Simulation summary

Crystal, Space group, Case, Theory, Remark, Result
hafnium orthosilicate, I41/amd, "Sc_{Hf}, overall spin moment 1 μB when the defect charge is 0, 0 μB when it is -1", HSE06 + one-dimensional multiphonon theory, "the same atoms are lower as another defect; from an extrapolated curve; near or past the s-wave limit, so it only shows fast capture; such values missed their lab check badly, and real capture can be far faster", "direct nonradiative multiphonon hole capture cross section at T = 300 K, initial charge state -1 4.5e-14 cm²; direct nonradiative multiphonon hole capture cross section at T = 150 K, initial charge state -1 3.5e-14 cm²; direct nonradiative multiphonon hole capture cross section at T = 450 K, initial charge state -1 5.5e-14 cm²; hole capture coefficient Cp at 300 K by direct multiphonon capture, initial charge state -1 2.8e-07 cm³/s; activation energy of the hole capture cross section near 300 K for charge state -1 0.01 eV"
wurtzite gallium(III) nitride, -, "P_{N}-Ga_{i} associate, overall spin moment 1 μB when the defect charge is +2, 0 μB when it is +1", HSE06 + one-dimensional multiphonon theory, "one charge is never the lowest (negative U); depends on where the coupling is taken; such values missed their lab check badly, and real capture can be far faster", "direct nonradiative multiphonon hole capture cross section at T = 300 K, initial charge state +1 1.4e-20 cm²; direct nonradiative multiphonon hole capture cross section at T = 150 K, initial charge state +1 4.4e-22 cm²; direct nonradiative multiphonon hole capture cross section at T = 450 K, initial charge state +1 1.3e-19 cm²; hole capture coefficient Cp at 300 K by direct multiphonon capture, initial charge state +1 1.4e-13 cm³/s; activation energy of the hole capture cross section near 300 K for charge state +1 0.14 eV"
monoclinic hafnia, -, "In_{Hf}-H_{i} associate, overall spin moment 1 μB when the defect charge is +1, 0 μB when it is 0", HISS + one-dimensional multiphonon theory with HSE06 coupling, "the host also self-traps holes; from an extrapolated curve; near or past the s-wave limit, so it only shows fast capture; such values missed their lab check badly, and real capture can be far faster", "direct nonradiative multiphonon hole capture cross section at T = 300 K, initial charge state 0 8.7e-15 cm²"
InGaZnO4, P2/m, "vacancy of In next to interstitial H, with its cations ordered, on the In site with 6 O neighbours at a mean 2.19 Å, net spin 1 μB at charge +1 and 0 μB at charge 0", DD-r2SCAN + one-dimensional multiphonon theory with HSE06 coupling, "one charge is never the lowest (negative U); from an extrapolated curve; near or past the s-wave limit, so it only shows fast capture; such values missed their lab check badly, and real capture can be far faster", "direct nonradiative multiphonon hole capture cross section at T = 300 K, initial charge state 0 1e-14 cm²"
carbon, Fd-3m, "Be_{C}-H_{i} associate, overall spin moment 1 μB when the defect charge is 0, 0 μB when it is -1", HSE06 + one-dimensional multiphonon theory, "the carrier changes its orbital on the way; from an extrapolated curve; other routes probably dominate; near or past the s-wave limit, so it only shows fast capture; such values missed their lab check badly, and real capture can be far faster", "direct nonradiative multiphonon hole capture cross section at T = 300 K, initial charge state -1 7.1e-14 cm²; direct nonradiative multiphonon hole capture cross section at T = 150 K, initial charge state -1 1.4e-13 cm²; direct nonradiative multiphonon hole capture cross section at T = 450 K, initial charge state -1 5.1e-14 cm²; hole capture coefficient Cp at 300 K by direct multiphonon capture, initial charge state -1 1.1e-06 cm³/s; activation energy of the hole capture cross section near 300 K for charge state -1 -0.02 eV"
zincite (zinc oxide), -, "Tc-for-Zn substitution, net spin 2 μB at charge +3 and 1 μB at charge +2", DD-r2SCAN + one-dimensional multiphonon theory with HSE06 coupling, "the spin is unsure; from an extrapolated curve; other routes probably dominate; depends on where the coupling is taken; such values missed their lab check badly, and real capture can be far faster", "σn (direct multiphonon, 300 K, q = +3) 9.2e-18 cm²"
diamond cubic Si, Fd-3m, "As on Si's site next to Te on Si's site, net spin 1 μB at charge +2 and 0 μB at charge +1", r2SCAN + one-dimensional multiphonon theory with HSE06 coupling, "it has rearranged away from the named sites; the pair isn't bound at some charges; one vibration describes it poorly; one charge would lose its carrier to a band; such values missed their lab check badly, and real capture can be far faster", "direct nonradiative multiphonon hole capture cross section at T = 300 K, initial charge state +1 9.2e-20 cm²"
sinoite (disilicon dinitride oxide), -, "P_{Si}, overall spin moment 1 μB when the defect charge is 0, 0 μB when it is -1", r2SCAN + one-dimensional multiphonon theory with HSE06 coupling, "one charge is never the lowest (negative U); it has rearranged away from the named sites; one vibration describes it poorly; such values missed their lab check badly, and real capture can be far faster", "σn (direct multiphonon, 300 K, q = 0) 2.2e-14 cm²"
β-silicon nitride, -, "B_{Si}-C_{N} associate, N site surrounded by 3 Si atoms averaging 1.74 Å away, m_tot(q = -1) = 1 μB, m_tot(q = -2) = 0 μB, q = -1 not in its ground-state configuration", r2SCAN + one-dimensional multiphonon theory with HSE06 coupling, "the pair isn't bound at some charges; from an extrapolated curve; other routes probably dominate; such values missed their lab check badly, and real capture can be far faster", "direct nonradiative multiphonon hole capture cross section at T = 300 K, initial charge state -2 4.8e-19 cm²"
β-Ga2O3, C2/m, "Be on Ga's site next to a vacancy of O, on the Ga site with 4 O neighbours at a mean 1.84 Å and the O site with 3 Ga neighbours at a mean 1.91 Å, net spin 1 μB at charge 0 and 0 μB at charge -1, in a metastable form at charge -1", r2SCAN + one-dimensional multiphonon theory with HSE06 coupling, "one charge is never the lowest (negative U); the host also self-traps holes; from an extrapolated curve; other routes probably dominate; such values missed their lab check badly, and real capture can be far faster", "direct nonradiative multiphonon hole capture cross section at T = 300 K, initial charge state -1 2.6e-17 cm²"
tetragonal SrTiO3, I4/mcm, "Ru on Ti's site, net spin 2 μB at charge +2 and 3 μB at charge +1", HISS + one-dimensional multiphonon theory with HSE06 coupling, "the carrier changes its orbital on the way; depends on the cell's size; may include a distortion of the host itself; such values missed their lab check badly, and real capture can be far faster", "direct nonradiative multiphonon hole capture cross section at T = 300 K, initial charge state +1 4e-17 cm²"
alpha-quartz silicon dioxide, -, "P_{Si}-v_{Si} associate, overall spin moment 0 μB when the defect charge is -1, 1 μB when it is -2", HSE06 + one-dimensional multiphonon theory, "a lower electronic state was found; one charge is never the lowest (negative U); one vibration describes it poorly; the repulsion is overstated; such values missed their lab check badly, and real capture can be far faster", "σn (direct multiphonon, 300 K, q = -1) 2e-21 cm²; σn (direct multiphonon, 150 K, q = -1) 4e-24 cm²; σn (direct multiphonon, 450 K, q = -1) 4.3e-20 cm²; direct multiphonon rate coefficient for electron capture at T = 300 K into the defect with initial charge q = -1 3.4e-14 cm³/s; local Arrhenius activation energy of the electron-capture cross-section σn at about 300 K, trap charge -1 before capture 0.21 eV"
wurtzite aluminum nitride, -, "C_{N}-v_{Al} associate, spin-polarized, total moment 1 μB at charge state +1 and 0 μB at charge state 0, not the lowest-energy structure but a metastable one at charge state +1", r2SCAN + one-dimensional multiphonon theory with HSE06 coupling, "it has rearranged away from the named sites; one charge is never the lowest (negative U); the same atoms are lower as another defect; such values missed their lab check badly, and real capture can be far faster", "direct nonradiative multiphonon hole capture cross section at T = 300 K, initial charge state 0 7.4e-18 cm²"
α-aluminum oxide, -, "In_{Al}, overall spin moment 1 μB when the defect charge is -1, 0 μB when it is -2", HISS + one-dimensional multiphonon theory with HSE06 coupling, "one charge is never the lowest (negative U); such values missed their lab check badly, and real capture can be far faster", "σn (direct multiphonon, 300 K, q = -1) 1.2e-15 cm²"
HZO, Pc, "F_{O}-H_{i} associate, O site, 1 Hf + 2 Zr neighbours at a mean 2.11 Å, net moment 1 μB at charge +1 and 0 μB at charge 0, metastable form at charge +1", HISS + one-dimensional multiphonon theory with HSE06 coupling, "one charge is never the lowest (negative U); other routes probably dominate; depends on where the coupling is taken; such values missed their lab check badly, and real capture can be far faster", "σn (direct multiphonon, 300 K, q = +1) 1.8e-19 cm²"
zinc-blende gallium(III) arsenide, -, "Ga_{As}, overall spin moment 1 μB when the defect charge is -1, 0 μB when it is -2", DD-r2SCAN + one-dimensional multiphonon theory with HSE06 coupling, "such values missed their lab check badly, and real capture can be far faster", "σn (direct multiphonon, 300 K, q = -1) 3e-19 cm²"